Calculated properties

When a top Zr atom (originally bonded to 6 F) carrying 2 HCOO (the surface has 2 F fewer) on (1̄11) crystal plane of beta-phase ZrF₄, as a surface (surface unit cell of 1.80 nm²) is calculated with r2SCAN+rVV10, the Bader charge on Zr is 2.83 e, the total Bader charge of the ligands is -1.27 e, the outward relaxation of the Zr atom is 0.15 Å, the minimum Zr-surface bond length is 2.07 Å and the Nb(Zr–surface), remaining is 4.